[DFT-PBE] SrGa4 in I4/mmm: E_form = -0.41 eV/atom
[DFT (r2SCAN)] TiBiFeRuO6 in R3 (remark: doubtful: it includes the strain energy of another functional's geometry): E_form = -1.78 eV/atom
[DFT (r2SCAN)] Sc3InN4 in Pmmm: E_form = -1.62 eV/atom
[DFT-PBE] ordered Sc0.5Ga0.5N in C2/m: E_form = -0.91 eV/atom
[DFT (LDA)] AuCu2Sn3 in C2/m: E_form = -0.02 eV/atom
[DFT (LDA)] MgSnGeO5 in Amm2 (remark: doubtful: it includes the strain energy of another functional's geometry): E_form = -2.25 eV/atom
[MACE-MPA-0 (machine-learned potential)] MoRuNi in C2/m: E_form = 0.04 eV/atom
[PBE+D3(BJ)] ordered In0.5Ga0.5S0.5Se0.5 in R3m: E_form = -0.55 eV/atom
[DFT-PBEsol] WGeSi in C2/m: E_form = -0.22 eV/atom
[PET-MAD-S 1.6 (machine-learned potential)] In2PBi in R3m: E_form = -0.14 eV/atom
[DFT-PBEsol] GaAlNP in P3m1: E_form = -0.47 eV/atom
[DFT (r2SCAN)] TaPO5 in C2/c: E_form = -2.84 eV/atom